formula, space group, system, theory, remark, result
O vacancy with added N near the amorphous Al2O3/amorphous In3GaZn2O8 interface, -, "a-In3GaZn2O8 side of interface 2, d = 0.6 Å", HSE06, one site in one model, "total spin magnetisation in charge state 0 1 μ_B; N–Al bond length, the shortest bond of the N atom, in charge state 0 1.837 Å; net atomic charge on the N atom from IAO population analysis, charge state 0 -0.69 e; largest atomic Hirshfeld spin population, on N, charge state 0 0.75 μ_B"
crystalline LaF3, P-3c1, etch reaction LaF3(s) + 2 iPrOH(g) → LaF(OiPr)2(g) + 2 HF(g), HSE06-D3(BJ)//r2SCAN+rVV10, only r2SCAN+rVV10 has a lab check's verdict, ΔE_rxn per atom removed (overall reaction) 5.57 eV
P21/c HfO2 co-doped with 6.25% Gd on the cation sublattice and 3.12% F on the anion sublattice, -, "relaxed lattice parameters and positions (zero stress), one Hf30Gd2O62F2 SQS, no configurational averaging", r2SCAN+rVV10, -, effective coordination number of gadolinium 6.8; mean bond length at Gd sites 2.271 Å; effective coordination number of hafnium 6.7; mean bond length at Hf sites 2.128 Å; effective coordination number of oxygen 3.4; mean bond length at O sites 2.133 Å
surface decomposition of SiBr3Cl* to SiBr2Cl* + Br* on the Si termination of tetragonal-phase WSi2(112), -, -, rev-vdW-DF2, this method missed its lab check, energy barrier for the surface reaction from the adsorbed initial state 0.34 eV; ETS relative to the gas-phase reactant -0.18 eV
amorphous Al2O3 with 7.2 OH per nm², -, "Cl atom (no bond to the surface; accepting 2 H bonds from O) of reacted Si(nPr)Cl3 (split into C3H7Cl2Si (on O) and Cl (with no bond to the surface)), coverage 0.90 per nm²", r2SCAN ΔSCF on r2SCAN+rVV10 geometries, "its lab check passed, but had no case like this; one small patch, and a learned potential made the glass; the surface is metastable, as it has a lower form; other products may be lower", "Cl 2p3/2 binding energy (referenced to the vacuum level of the adsorbate-free surface, calibrated to one measured line) 202.93 eV"
"SiMe3Cl adsorbed on Si(100)-(2×1), with one NH2 and one H on each dimer, and every NH2 on the same side of the row", -, "undissociated, 0.85 molecules/nm²", rev-vdW-DF2//r2SCAN+rVV10, not checked against measurements, "electronic adsorption energy ΔE_ads, exothermic negative -0.42 eV"
the reaction CH3C(CH3)OH* → CH3C(CH3)O* + H* on Rh(111), -, -, optB88-vdW//rev-vdW-DF2, not checked against measurements, ΔE_rxn (species adsorbed separately) -0.24 eV
the gas-phase dissociative electron attachment e⁻ + Hf(MeCp)(NMe2)2 → Hf(MeCp)(NMe2)⁻ + NMe2, -, -, B2GP-PLYP-D3(BJ)//ωB97X-D3(BJ), not checked against measurements; spin-contaminated, thermodynamic threshold (T = 0 K) 3.75 eV